Simulation summary

Within PBE, half-Heusler titanium cobalt antimonide is found to have a net magnetization of 0.00 μB per atom.
K2CuNiCl6 (P21/c) was studied in HSE06+D3, where its formation enthalpy equals -1.50 eV atom⁻¹.
Within HSE06, TaO2Cl2 (Cccm) is found to have a theoretical Eg of 2.26 eV.
hexagonal La3PtAu2As3 (P-6m2) was studied in r2SCAN, where its shear modulus μ equals 41 GPa and its elastic modulus (E) equals 106 GPa.